crystal  case  functional  remark  result
wurtzite GaN with Sc on 25% of the cation sites, with the dopants filling whole columns along c  stress-free, Ga36Sc12N48 cell, single domain  GGA-PBEsol  the same calculation in r2SCAN+rVV10 missed its lab check  d33 7.7 pm/V; d31 -3.2 pm/V; d15 -3.7 pm/V; substrate-clamped piezoelectric response d33,f along c 5.01 pm/V
wurtzite Ga₀.₇₅Sc₀.₂₅N with 2.08% Y on the cation sublattice  0 GPa, Ga₃₅Sc₁₂YN₄₈ quasirandom supercell, single configuration, one polar domain  GGA-PBEsol  the same calculation in r2SCAN+rVV10 missed its lab check  d33 10.3 pm/V; d31 -4.1 pm/V; d15 -3.8 pm/V; substrate-clamped piezoelectric response d33,f along c 6.39 pm/V
wurtzite GaN alloyed with Mg and Hf at 8.33% and 8.33% of the cation sites, respectively  0 GPa, Ga₄₀Mg₄Hf₄N₄₈ quasirandom supercell, single configuration, one polar domain  GGA-PBEsol  the same calculation in r2SCAN+rVV10 missed its lab check  d33 5.7 pm/V; d31 -2.5 pm/V; d15 -3.6 pm/V; substrate-clamped piezoelectric response d33,f along c 4.03 pm/V
polar Pca2₁ phase of HfO₂ with 12.5 cat.% La and compensating vacancies on 3.12% of O sites  fully relaxed (zero stress), one Hf₂₈La₄O₆₂ SQS realization, single ferroelectric domain, Voigt axes 1 ∥ long lattice vector and 3 ∥ P counted from fluorite  r2SCAN+rVV10  not checked against measurements  d33 0.8 pm/V; d31 -2.1 pm/V; d32 -2.5 pm/V; d15 -0.5 pm/V; d24 8.4 pm/V; substrate-clamped piezoelectric response d33,f along c -0.82 pm/V
C-substituted Pca2₁ Hf₀.₅Zr₀.₅O₂, 6.25% of cation sites  fully relaxed (zero stress), one Hf₁₅Zr₁₅C₂O₆₄ SQS realization, single ferroelectric domain, Voigt axes 1 ∥ long lattice vector and 3 ∥ P counted from fluorite  r²SCAN  not checked against measurements  d33 -0.1 pm/V; d31 -3.9 pm/V; d32 -2.0 pm/V; d15 -3.5 pm/V; d24 6.3 pm/V; substrate-clamped piezoelectric response d33,f along c -1.89 pm/V
polar Pca2₁ phase of Hf₀.₅Zr₀.₅O₂ with 3.12 cat.% Mn and compensating vacancies on 1.56% of O sites  fully relaxed (zero stress), one Zr₁₆Hf₁₅MnO₆₃ SQS realization, single ferroelectric domain, Voigt axes 1 ∥ long lattice vector and 3 ∥ P counted from fluorite  r2SCAN+rVV10  not checked against measurements  d33 -2.0 pm/V; d31 -2.1 pm/V; d32 -2.7 pm/V; d15 -2.4 pm/V; d24 7.7 pm/V; substrate-clamped piezoelectric response d33,f along c -3.51 pm/V
polar orthorhombic (Pca21) Hf0.5Zr0.5O2 with Ti on 18.8% of the cation sites  stress-free, one quasi-random Hf13Zr13Ti6O64 cell, single domain, axis 1 the long one and 3 along the polarization as counted from fluorite  GGA-PBEsol  not checked against measurements; uncertain, as one strain is very soft  d33 -3.8 pm/V; d31 -14.9 pm/V; d32 -3.3 pm/V; d15 -14.4 pm/V; d24 9.4 pm/V
wurtzite AlN with Sr on 8.33% of the cation sites and Ti on 8.33% of the cation sites  stress-free, one quasi-random Al40Sr4Ti4N48 cell, single domain  LDA  the same calculation in r2SCAN+rVV10 missed its lab check  d33 8.6 pm/V; d31 -3.4 pm/V; d15 -4.3 pm/V; substrate-clamped piezoelectric response d33,f along c 5.80 pm/V
wurtzite GaN with 41.7% Er on the cation sublattice  0 GPa, Ga₂₈Er₂₀N₄₈ quasirandom supercell, single configuration, one polar domain  r2SCAN+rVV10  this method missed its lab check  d33 21.7 pm/V; d31 -9.2 pm/V; d15 -5.3 pm/V; substrate-clamped piezoelectric response d33,f along c 10.11 pm/V
Al₀.₆₇Sc₀.₃₃N (wurtzite), Hf content 12.5% of cation sites, compensating cation vacancies 4.17% of cation sites  0 GPa, Al₂₄Sc₁₆Hf₆N₄₈ quasirandom supercell, single configuration, one polar domain  HSE  the same calculation in r2SCAN+rVV10 missed its lab check; functionals disagree widely  d33 45.8 pm/V; substrate-clamped piezoelectric response d33,f along c 20.78 pm/V
wurtzite Ga0.75Sc0.25N with B on 2.08% of the cation sites  stress-free, one quasi-random Ga35Sc12BN48 cell, single domain  LDA  the same calculation in r2SCAN+rVV10 missed its lab check  d33 9.7 pm/V; d31 -3.9 pm/V; d15 -3.4 pm/V; substrate-clamped piezoelectric response d33,f along c 5.98 pm/V
polar orthorhombic (Pca21) ZrO2 with Ti on 3.12% of the cation sites  stress-free, one quasi-random Zr31TiO64 cell, single domain, axis 1 the long one and 3 along the polarization as counted from fluorite  r²SCAN  not checked against measurements  d33 -2.3 pm/V; d31 -6.7 pm/V; d32 -3.4 pm/V; d15 -5.9 pm/V; d24 8.0 pm/V; substrate-clamped piezoelectric response d33,f along c -4.86 pm/V
AlN (wurtzite, compensated vacancies, cation sites 2.08% vacant, N sites 2.08% vacant)  σ = 0, Al₄₇N₄₇ supercell, monodomain  r²SCAN  -  d33 5.8 pm/V; d31 -2.4 pm/V; d15 -2.5 pm/V; substrate-clamped piezoelectric response d33,f along c 4.43 pm/V
wurtzite GaN alloyed with Ca and Ge at 8.33% and 8.33% of the cation sites, respectively  0 GPa, Ga₄₀Ca₄Ge₄N₄₈ quasirandom supercell, single configuration, one polar domain  r²SCAN  the same calculation in r2SCAN+rVV10 missed its lab check  d33 3.2 pm/V; d31 -1.6 pm/V; d15 -3.8 pm/V; substrate-clamped piezoelectric response d33,f along c 2.24 pm/V
wurtzite AlN alloyed with Sr and Hf at 4.17% and 4.17% of the cation sites, respectively  0 GPa, Al₄₄Sr₂Hf₂N₄₈ quasirandom supercell, single configuration, one polar domain  GGA-PBEsol  the same calculation in r2SCAN+rVV10 missed its lab check  d33 8.3 pm/V; d31 -3.3 pm/V; d15 -3.8 pm/V; substrate-clamped piezoelectric response d33,f along c 5.84 pm/V
wurtzite-phase Al₀.₆₇Sc₀.₃₃N in which arsenic occupies 4.17% of the anion positions  0 GPa, Al₃₂Sc₁₆N₄₆As₂ quasirandom supercell, single configuration, one polar domain  r2SCAN+rVV10  this method missed its lab check  d33 13.3 pm/V; d31 -4.9 pm/V; d15 -2.8 pm/V; substrate-clamped piezoelectric response d33,f along c 8.45 pm/V
hexagonal wurtzite Al₀.₇₅Sc₀.₂₅N with a cation-site Ti fraction of 8.33% and an anion-site C fraction of 8.33%  0 GPa, Al₃₂Sc₁₂Ti₄C₄N₄₄ quasirandom supercell, single configuration, one polar domain  GGA-PBEsol  the same calculation in r2SCAN+rVV10 missed its lab check  d33 27.7 pm/V; d31 -9.7 pm/V; d15 -2.1 pm/V; substrate-clamped piezoelectric response d33,f along c 14.55 pm/V
substoichiometric polar Pca2_1 ZrO₂ with uncompensated oxygen vacancies occupying 3.12% of the O sublattice  0 GPa, relaxed Zr₃₂O₆₂ supercell, single domain, 1-axis on the long axis, 3-axis on the polarization vector as defined from cubic fluorite  LDA  not checked against measurements  d33 -5.7 pm/V; d31 0.1 pm/V; d32 -2.6 pm/V; d15 -1.9 pm/V; d24 8.7 pm/V; substrate-clamped piezoelectric response d33,f along c -6.67 pm/V
polar orthorhombic (Pca21) HfO2 with In on 12.5% of the cation sites and Ta on 12.5% of the cation sites  stress-free, one quasi-random Hf24In4Ta4O64 cell, single domain, axis 1 the long one and 3 along the polarization as counted from fluorite  GGA-PBEsol  not checked against measurements  d33 -2.2 pm/V; d31 -5.4 pm/V; d32 -1.2 pm/V; d15 -3.9 pm/V; d24 7.5 pm/V; substrate-clamped piezoelectric response d33,f along c -4.06 pm/V
wurtzite GaN alloyed with Zn and Zr at 4.17% and 4.17% of the cation sites, respectively  0 GPa, Ga₄₄Zn₂Zr₂N₄₈ quasirandom supercell, single configuration, one polar domain  GGA-PBEsol  the same calculation in r2SCAN+rVV10 missed its lab check  d33 3.5 pm/V; d31 -1.7 pm/V; d15 -3.4 pm/V; substrate-clamped piezoelectric response d33,f along c 2.49 pm/V
wurtzite ZnO with uncompensated vacancies on 2.08% of the O sites  stress-free, Zn48O47 cell, single domain  r2SCAN+rVV10  not checked against measurements; may be wrong, to judge by measurements  d33 12.0 pm/V; d31 -6.0 pm/V; d15 -13.4 pm/V; substrate-clamped piezoelectric response d33,f along c 5.85 pm/V
wurtzite Al0.75Sc0.25N with Zn on 4.17% of the cation sites and Hf on 4.17% of the cation sites  stress-free, one quasi-random Al32Sc12Hf2Zn2N48 cell, single domain  LDA  the same calculation in r2SCAN+rVV10 missed its lab check  d33 24.1 pm/V; d31 -8.9 pm/V; d15 -3.2 pm/V; substrate-clamped piezoelectric response d33,f along c 12.47 pm/V
wurtzite Al₀.₇₅Sc₀.₂₅N with 2.08% Gd on the cation sublattice  0 GPa, Al₃₅Sc₁₂GdN₄₈ quasirandom supercell, single configuration, one polar domain  HSE  the same calculation in r2SCAN+rVV10 missed its lab check  d33 15.0 pm/V; d31 -5.6 pm/V; d15 -2.8 pm/V; substrate-clamped piezoelectric response d33,f along c 9.08 pm/V
wurtzite AlN with 20.8% B on the cation sublattice  0 GPa, Al₃₈B₁₀N₄₈ quasirandom supercell, single configuration, one polar domain  GGA-PBEsol  the same calculation in r2SCAN+rVV10 missed its lab check  d33 4.3 pm/V; d31 -1.8 pm/V; d15 -1.7 pm/V; substrate-clamped piezoelectric response d33,f along c 3.17 pm/V